DFT results

| formula | system | functional | highest occupied level of the slab (before the step, relative to vacuum) [eV] | lowest unoccupied level of the slab (before the step, relative to vacuum) [eV] | highest occupied level of the slab (after the step, with any gaseous product gone, relative to vacuum) [eV] | lowest unoccupied level of the slab (after the step, with any gaseous product gone, relative to vacuum) [eV] |
|---|---|---|---|---|---|---|
| α-cristobalite SiO2(101) with 4.9 single silanols per nm² | reaction O-H* + SnI4 → O-SnI3* + HI (first ligand exchange), 1.63 nm² cell | r2SCAN+rVV10 | -8.31 | -1.60 | -7.14 | -4.07 |
| β-Si₃N₄(0001) (NH₂: 6.0/nm², NH: 6.0/nm²) | reaction Ga-N-H* + TaCl5 → Ga-N-TaCl4* + HCl (next cycle's ligand exchange; following N-H* + GaMe3 → N-GaMe2* + CH4 and then N-GaMe2* + NH3 → N-GaMe(NH2)* + CH4 and then N-GaMe(NH2)* + NH3 → N-Ga(NH2)2* + CH4; the grafted Ga is bonded to one N and one NH2 of the surface), calculated in a cell of 1.50 square nanometers | r2SCAN+rVV10 | -4.49 | -0.75 | -6.23 | -3.83 |